Formula & Space group & Functional & Result \\
\hline
Sn4Bi2Sb & R-3m & r²SCAN+rVV10 & mean Bader charge on tin atoms 0.23 e; mean Bader charge on bismuth atoms -0.23 e; mean Bader charge on antimony atoms -0.45 e \\
triclinic Ba₂Sn₃Bi₄ & #2 & r²SCAN+rVV10 & second-order elastic constant C24 -3.8 GPa; second-order elastic constant C25 -0.3 GPa; second-order elastic constant C26 0.4 GPa; second-order elastic constant C34 1.8 GPa; second-order elastic constant C35 1.3 GPa; second-order elastic constant C36 0.3 GPa \\